rev-vdW-DF2 gives Mg3Pd2In in P4/mmm an electronic density of states near the Fermi level (within about 0.2 eV) of 0.322 states/eV per atom.

PBEsol gives a (001)-oriented film of germanium dioxide (≈10 Å thick, O → Se substitution at the outermost O sites) an ionization potential (IP) of 6.43 eV.

PBEsol gives a (110)-oriented surface of Rb2KRhF6 in Fm-3m (film thickness 12.6 Å) an ionization potential (IP) of 4.32 eV.

rVV10 predicts that an oxygen atom occupying a chlorine lattice site (site 2 of 4) in ordered Ga0.5Al0.5Cl2 in P21/c (substituted fraction x = 1/16) has a total spin magnetic moment of the cell of 1 μB.